Crystal, Case, Theory, Remark, Stable charge state q at EF = EV (4H-SiC) [e], "q(EF = EC), 4H-SiC [e]"
"C dangling bond (backed by three C, a C on a Si site of the top layer) with added NH2 near the interface of SiO2 on the polar faces of 4H-SiC (model 4)", "d = 1.1 Å into 4H-SiC, interface 1: SiO2/Si-face 4H-SiC(0001)", HISS, one site in one model; shallow levels aren't counted; a lower structure may be missing; the defect moves or rebonds away from this site; its depth differs with its charge, 1, 0.00